Simulation summary

BaCaZr2O6 [Amm2]
functional: HSE06@PBE
computed band gap: 5.3 eV